DFT results

| Crystal | Space group | System | Functional | Proportion of the equilibrium crystal habit covered by {015} faces [%] |
|---|---|---|---|---|
| trigonal Ti6GaC5Sb | P3m1, trigonal | face: (0 1 5) | r2SCAN | 34 |